r²SCAN+SOC gives electrons in orthorhombic BeZnTe₂ in No. 31 a Seebeck coefficient at 900 K (doping 1e+18 per cm³) of -667 μV/K, a Seebeck coefficient at 900 K (doping 1e+19 per cm³) of -470 μV/K, a Seebeck coefficient at 900 K (doping 1e+20 per cm³) of -284 μV/K and a Seebeck coefficient at 900 K (doping 1e+21 per cm³) of -141 μV/K.

r2SCAN gives TlIO4 in I41/a (at 300 K) a lattice thermal conductivity within one 100 nm grain (a) of 0.62 W/(m K), a lattice thermal conductivity within one 100 nm grain (b) of 0.62 W/(m K) and a lattice thermal conductivity within one 100 nm grain (c) of 0.59 W/(m K).

HSE06+SOC gives holes in tetragonal BeMgSi₂P₄ in No. 82 a Seebeck coefficient at 600 K (doping 1e+18 per cm³) of 699 μV/K, a Seebeck coefficient at 600 K (doping 1e+19 per cm³) of 501 μV/K, a Seebeck coefficient at 600 K (doping 1e+20 per cm³) of 307 μV/K and a Seebeck coefficient at 600 K (doping 1e+21 per cm³) of 138 μV/K.

r²SCAN+U predicts that Mn2FeO5 in Cmcm has a formation energy of -1.80 eV per atom.